First-principles data

According to HSE06, the (B<sub>Ga</sub> + V<sub>Ga</sub>) complex in zinc-blende gallium arsenide (space group F-43m) (charge -2, spin 1/2, about Cs symmetry, nucleus: As with 4 Ga at 2.45 to 2.48 Å, 3.97 Å from the atom with the most spin, mean of 2 alike) (remark: the isotropic part lacks core polarization; in a test radical the isotropic part was over 25% off the all-electron value) has an isotropic part of the ⁷⁵As hyperfine interaction of 24.7 MHz and an axial component T of the As-75 hyperfine tensor (A∥ = a<sub>iso</sub> + 2T) of 16.7 MHz.
According to HSE06-D3(BJ)//r²SCAN+rVV10, the reaction 2 N (adatoms) → N2(g) (desorption of a group V dimer) at two adatoms in neighbouring hollows (bare N and bare N) on clean GaN(0001) with N adatoms, strained by −3.0% in its plane (not counting the cost of moving one adatom there from the 2×2 pattern, 0.99 nm² cell) (remark: not checked against measurements; a spin crossing wasn't calculated; its electronic state is in doubt; the forward barrier counts from a state in which a bond has already changed) has an activation barrier from an intermediate of 3.22 eV.
At the r²SCAN-D4/SMD//B3LYP-D4 with no outer waters level, the aqueous conversion of [Pb(H3SiO4)(OH)(H2O)2] (seesaw, singlet, ligand bound by 1 O, protonated at O ×3) to [Pb(H2SiO4)(H2O)] (trigonal pyramidal, singlet, ligand bound by 2 O, protonated at O ×2) (balanced by liquid water; ligand, in any protonation state: silicate) (remark: not checked against measurements) shows a standard ΔG at 25 °C of 20.6 kJ/mol.
According to binary-encounter-Bethe (BEB) theory on G0W0 levels//ωB97X-D3(BJ), gaseous TaEtCl4 (name: tetrachloro(ethyl)tantalum) (remark: not checked against measurements) has a maximum of the total ionization cross section σ<sub>ion</sub>(E) for electron collisions of 24.2 Å² and an electron energy at the ionization cross section maximum of 70 eV.
At the HISS level, the (P<sub>C</sub> + Sc<sub>Si</sub>) complex in 4H-silicon carbide (on the quasi-cubic site of C and the quasi-cubic site of Si, net spin 1 μB at charge +1 and 0 μB at charge 0) (remark: this method missed its lab check) shows a (0/+) defect level above the top of the valence band of 0.53 eV and a (0/+) defect level below the bottom of the conduction band of 3.15 eV.
At the r²SCAN on r²SCAN+rVV10 geometries level, an m-ZrO<sub>2</sub> (111) slab in vacuum (P21/c, 6 cation layers) (bare, doped with 2 N for O and 1 O vacancy per 49 Å² cell, dopants in the second cation layer) (remark: the same calculation in r2SCAN+rVV10 missed its lab check; includes a lasting rearrangement of the host; includes a move of the O vacancy to the surface) shows a seg. energy w.r.t. film centre (negative = favourable) of -0.381 eV per N.
According to ωB97X-D3(BJ), the gas-phase TS for protolytic formation of Sn(CH<sub>3</sub>)<sub>2</sub>Cl<sub>2</sub> from Sn(CH<sub>3</sub>)<sub>3</sub>Cl and HCl with release of CH<sub>4</sub> (on the singlet potential energy surface) has a modulus of the imaginary frequency ω‡ of 1125 cm^-1 and a sum of Hirshfeld atomic charges Σq over the fragment from reactant 1 of 0.20 e.
According to HISS, H_i near the interfaces of Hf<sub>0.5</sub>Zr<sub>0.5</sub>O<sub>2</sub> with a SiO<sub>2</sub> interlayer on Si(001) (0.7 Å into a-SiO<sub>2</sub> from interface 2 (first SiO<sub>2</sub>-Hf<sub>0.5</sub>Zr<sub>0.5</sub>O<sub>2</sub> interface), bonded to 1 O for q = +1, to 1 Si for q = -1) (remark: one site in one model; includes a wider rearrangement of the stack; its depth differs with its charge; the same calculation in HSE06 missed its lab check) has a (+1/-1) charge transition level above the Si VBM of 0.58 eV.
At the r²SCAN ΔSCF on r²SCAN+rVV10 geometries level, a Xe atom (bonded to La of the surface) of reacted XeF2 (split into Xe (on La) and 2 × F (on La)) on bare hexagonal La2O3(0001) (coverage 0.83 per nm²) (remark: not checked against measurements; other products may be lower; a little less sure, as it converged slowly) shows a Xe 3d5/2 core-level shift with respect to Xe bound to 2 F atoms in gaseous XeF<sub>2</sub> of -3.55 eV and a core-hole screening part of the Xe 3d5/2 CLS relative to Xe coordinated to 2 F in an isolated XeF<sub>2</sub> molecule of -1.06 eV.
At the ωB97M-V//ωB97X-D3(BJ) level, WO<sub>2</sub>Cl<sub>2</sub> + In(CH<sub>3</sub>)<sub>3</sub> → WO<sub>2</sub>(CH<sub>3</sub>)Cl + In(CH<sub>3</sub>)<sub>2</sub>Cl (gas-phase ligand exchange) (remark: not checked against measurements) shows a H(products) − H(reactants) at 298 K of -46.7 kJ/mol, a Δ<sub>r</sub>G(100 °C, 1 bar) of -46.2 kJ/mol, a Δ<sub>r</sub>G(200 °C, 1 bar) of -46.5 kJ/mol, a Δ<sub>r</sub>G(300 °C, 1 bar) of -46.8 kJ/mol and a Δ<sub>r</sub>G(400 °C, 1 bar) of -47.1 kJ/mol.
According to detailed balance with unit sticking on optB88-vdW//rev-vdW-DF2, AlF on Rh(100) (remark: the same calculation in rev-vdW-DF2 missed its lab check on binding energies) has a desorption rate constant at 200 °C, log10(k/s⁻¹) of -21.1, a desorption rate constant at 300 °C, log10(k/s⁻¹) of -14.7 and a desorption rate constant at 400 °C, log10(k/s⁻¹) of -10.2.
According to HSE06, the K<sub>Al</sub> defect in luzonite-type Ga<sub>3</sub>AlAs<sub>4</sub> (atomically ordered alloy) (remark: a charge may not be stable) has a full width at half maximum of the emission band at 300 K for electron capture at charge -1 of 0.27 eV.
According to HSE06 ΔSCF on r²SCAN geometries, Cl on P's site in zinc-blende GaP (space group F-43m) (charge 0, atom: Cl with 4 Ga at 2.37 to 2.90 Å, part of the defect) (remark: such values missed their lab check, which had only other elements; one k-point can split like atoms by about 0.3 eV) has a ΔE<sub>B</sub>(Cl 2p) relative to Cl_P (q = +2) of -1.27 eV.
According to r²SCAN+rVV10, the band of the antisymmetric Hf-N stretch of N bonded to two C and Hf (mixed with the rock of CH3 bonded to N; symmetric N-C stretch of CH3 bonded to N; one mode per cell) at the reacting site after the step Mg-O-H* + Hf(NMe2)4 → Mg-O-Hf(NMe2)3* + HNMe2 (earlier: MgCp2 binds at O-H and loses Cp as CpH, then H2O replaces the grafted group's Cp with OH, releasing CpH) on OH-terminated α-cristobalite SiO<sub>2</sub>(101) with 4.9 single Si-OH groups per nm² (simulation cell of 1.6 nm²) (remark: not checked against measurements; the product may have lower forms) has an infrared band strength per cell for out-of-plane polarisation of 4.5 km/mol.
According to HSE06, the (Ca<sub>Al</sub> + Zn<sub>Al</sub>) complex in α-alumina (space group R-3c) (energetically preferred configuration in each charge state) (remark: the supercell may bias an open shell's anisotropy; not checked against measurements) has a change in charged-state formation energy at E<sub>F</sub> = VBM, q = -1, hydrostatic ΔV/V = -1.5% of 422 meV, a change in charged-state formation energy at E<sub>F</sub> = VBM, q = -1, hydrostatic ΔV/V = +1.5% of -417 meV, a formation energy at -2% (001) biaxial strain relative to the unstrained crystal, charge state -1, Fermi level at the valence band maximum of 945 meV, a formation energy at +2% (001) biaxial strain relative to the unstrained crystal, charge state -1, Fermi level at the valence band maximum of -1153 meV, a change in defect formation energy at -1% strain under uniaxial stress along [100] for charge state -1, most favorable orientation, Fermi level at the VBM of 126 meV and a change in defect formation energy at +1% strain under uniaxial stress along [100] for charge state -1, most favorable orientation, Fermi level at the VBM of -258 meV.
At the r²SCAN-D4/SMD//B3LYP-D4 level, cleavage of the Si-C bond in SiF<sub>3</sub>-CF<sub>3</sub> by aqueous HF<sub>2</sub>⁻, a cluster model for as-deposited and plasma-treated low-k dielectrics (3 extra explicit H2O, [etchant] = 1 M, associative alternative to the lowest pathway found) (remark: this method missed its lab check; rough, as a constrained structure stands in for a saddle) shows a Gibbs free energy barrier at 25 °C (largest rise from the reactants or any preceding minimum) of 119.4 kJ/mol.